Computed values

amorphous HfO2 with 6.7 OH/nm², full inhibitor layer of FC6H4NH2 (bound by FC6H4NH2 + OH* → C6H5NF* + H2O), surface cell area 1.19 nm², 3.3 molecules nm⁻² by r2SCAN+rVV10 (remark: one patch of a glass that a learned potential made) -> largest gap diameter with the least tightly bound molecule missing 2.8 Å
bare Ir(111), full inhibitor layer of butanethiol (bound by BuSH → C4H9S* + ½ H2), 1.59 nm² cell, 5.7 molecules per nm² by r2SCAN+rVV10 -> largest gap diameter with the least tightly bound molecule missing 2.3 Å, van der Waals surface coverage 0.99, diameter of the largest gap in the layer 0.5 Å, mean height of the topmost atoms of the molecules above the surface 7.6 Å
clean (100)-oriented TiN surface, full inhibitor layer of phenylphosphonic acid (bound by PhPO3H2 → PC6H6O3* + ½ H2), surface cell area 1.78 nm², 4.5 molecules nm⁻² by r2SCAN+rVV10 (remark: its electronic state is in doubt) -> largest gap diameter with the least tightly bound molecule missing 1.4 Å, van der Waals surface coverage 0.99, diameter of the largest gap in the layer 0.8 Å, mean height of the topmost atoms of the molecules above the surface 7.8 Å
bare copper(111), full inhibitor layer of CF3C2H4SH (bound by CF3C2H4SH → C3H4SF3* + ½ H2), surface cell area 1.48 nm², 6.1 molecules nm⁻² by r2SCAN+rVV10 -> largest gap diameter with the least tightly bound molecule missing 2.7 Å, van der Waals surface coverage 1, diameter of the largest gap in the layer 0.0 Å, mean height of the topmost atoms of the molecules above the surface 6.8 Å
Si0.5Ge0.5(100) with Si–Ge dimers each carrying OH on the Si and H on the Ge, the OH alternating sides along the row, full inhibitor layer of butanethiol (bound by BuSH → C4H9S* + H*, opening a bond of the surface), surface cell area 1.22 nm², 1.6 molecules nm⁻² by r2SCAN+rVV10 (remark: one more molecule would fit; this layer may not form) -> largest gap diameter with the least tightly bound molecule missing 9.0 Å, van der Waals surface coverage 0.54, diameter of the largest gap in the layer 5.4 Å, mean height of the topmost atoms of the molecules above the surface 4.4 Å
bare ruthenium(0001), full inhibitor layer of (tert-butyl)(dimethylamino)dimethylsilane (bound by SiMe2(tBu)(NMe2) → SiC8H20N* + ½ H2), surface cell area 1.57 nm², 1.9 molecules nm⁻² by r2SCAN+rVV10 -> largest gap diameter with the least tightly bound molecule missing 6.9 Å, van der Waals surface coverage 0.89, diameter of the largest gap in the layer 1.7 Å, mean height of the topmost atoms of the molecules above the surface 6.8 Å
bare tungsten(110), full inhibitor layer of (tert-butyl)(dimethylamino)dimethylsilane (bound by SiMe2(tBu)(NMe2) → SiC8H20N* + ½ H2), surface cell area 1.48 nm², 2.0 molecules nm⁻² by r2SCAN+rVV10 (remark: its electronic state is in doubt) -> largest gap diameter with the least tightly bound molecule missing 6.4 Å, van der Waals surface coverage 0.94, diameter of the largest gap in the layer 1.2 Å, mean height of the topmost atoms of the molecules above the surface 6.9 Å